Simulation summary

Compound, Symmetry, Case, Functional, Remark, Result
Ti6PdSn, Pm-3, -, LAK, "doubtful: the average over energy may be far from the value at the Fermi level itself, and can even change the other way", density of states within about 0.2 eV of the Fermi energy 0.998 states/eV per atom
YAlF6, "Fm-3m, #225", -3% biaxial strain in the (001) plane, DFT (LDA), -, "calculated direct gap Eg,dir 7.408 eV"
GeAs2Te4, R-3m, -1.2% biaxial strain in the (0001) plane, DFT (LDA), -, min. optical phonon freq. at Γ (imag. as negative) 27.65 cm-1
Ti3Mo3Ge2Si, "P-62m, #189", +2% uniaxial strain along [0001], PET-MAD-S 1.6 (machine-learned potential), -, min. optical phonon freq. at Γ (imag. as negative) 111.2 cm-1